orthorhombic TaFeRhPt (Pmmm) by r²SCAN -> colour parameter L* 83, a* -1, CIELAB b* 0.00, colour coordinate C* (CIELAB) 1
cubic MnCoRuSb (F-43m) by r²SCAN -> colour parameter L* 75, a* -4, CIELAB b* -2, colour coordinate C* (CIELAB) 4
orthorhombic Nd3B2N4 (Immm) by r²SCAN -> colour parameter L* 54, a* 3, CIELAB b* -2, colour coordinate C* (CIELAB) 4
hexagonal PrCo4B (P6/mmm) by r²SCAN -> colour parameter L* 80, a* 0.00, CIELAB b* 3, colour coordinate C* (CIELAB) 3
cubic YRh2Zn (Fm-3m) by r²SCAN -> colour parameter L* 77, a* -5, CIELAB b* 2, colour coordinate C* (CIELAB) 5
tetragonal NbZn2Ga (P4/mmm) by r²SCAN -> colour parameter L* 73, a* 0.00, CIELAB b* -2, colour coordinate C* (CIELAB) 2
orthorhombic La4Ge2N (Cmce) by r²SCAN -> colour parameter L* 71, a* -2, CIELAB b* 0.00, colour coordinate C* (CIELAB) 2
orthorhombic CaAg6Al6 (Immm) by r²SCAN -> colour parameter L* 86, a* 1, CIELAB b* 1, colour coordinate C* (CIELAB) 1
monoclinic Ni2CuB (C2/m) by r²SCAN -> colour parameter L* 82, a* 0.00, CIELAB b* 9, colour coordinate C* (CIELAB) 9
orthorhombic HfZrZn2Ga (Amm2) by r²SCAN -> colour parameter L* 76, a* 2, CIELAB b* 1, colour coordinate C* (CIELAB) 3
tetragonal Ta5Mo4Pt (P4/mmm) by r²SCAN -> colour parameter L* 80, a* 2, CIELAB b* 5, colour coordinate C* (CIELAB) 5
MnPtGa (P-6m2) by r²SCAN -> colour parameter L* 75, a* -1, CIELAB b* 1, colour coordinate C* (CIELAB) 2
La2ScRh4P3 (P-4m2) by r²SCAN -> colour parameter L* 72, a* 2, CIELAB b* -4, colour coordinate C* (CIELAB) 5
NbPt2Cu (Pmmn) by r²SCAN -> colour parameter L* 79, a* -2, CIELAB b* 2, colour coordinate C* (CIELAB) 3
hexagonal TiRhIr (P63/mmc) by r²SCAN -> colour parameter L* 82, a* 1, CIELAB b* -1, colour coordinate C* (CIELAB) 1
tetragonal Ti3Zn (I4/mmm) by r²SCAN -> colour parameter L* 80, a* 2, CIELAB b* 4, colour coordinate C* (CIELAB) 4
Ba5CaMg6 (Immm) by r²SCAN -> colour parameter L* 79, a* -2, CIELAB b* 1, colour coordinate C* (CIELAB) 2
tetragonal La4CuZn3 (P4/mmm) by r²SCAN -> colour parameter L* 82, a* -3, CIELAB b* -1, colour coordinate C* (CIELAB) 4
cubic Li2AuSb (F-43m) by r²SCAN -> colour parameter L* 70, a* 0.00, CIELAB b* 0.00, colour coordinate C* (CIELAB) 0.00
Ca2YNi6Zn9 (P6/mmm) by r²SCAN -> colour parameter L* 79, a* 1, CIELAB b* 5, colour coordinate C* (CIELAB) 5
trigonal PtAu2Bi6 (P-31m) by r2SCAN+rVV10 -> colour parameter L* 86, a* 1, CIELAB b* 0.00, colour coordinate C* (CIELAB) 1
hexagonal LaAu2In (P63/mmc) by r²SCAN -> colour parameter L* 75, a* 2, CIELAB b* 9, colour coordinate C* (CIELAB) 10
monoclinic SrPd2In2 (C2/m) by r²SCAN -> colour parameter L* 84, a* 1, CIELAB b* 14, colour coordinate C* (CIELAB) 14
rhombohedral LaY2Pd9 (R-3m) by r²SCAN -> colour parameter L* 81, a* 0.00, CIELAB b* 2, colour coordinate C* (CIELAB) 2